We ran r2SCAN + spin-orbit coupling on MgSn2O3 in #62 and found that its thermopower of the undoped material at 600 K assuming DOS-proportional scattering is -560 uV/K and its thermopower of the undoped material at 900 K assuming DOS-proportional scattering is -283 uV/K.
When NaGdSe2 in #166 (for T = 300 K) is calculated with r2SCAN+rVV10, the upper cut-off frequency enclosing 50% of the integrated spectral thermal conductivity κ(ω) is 67 cm⁻¹ and the upper cut-off frequency enclosing 90% of the integrated spectral thermal conductivity κ(ω) is 134 cm⁻¹.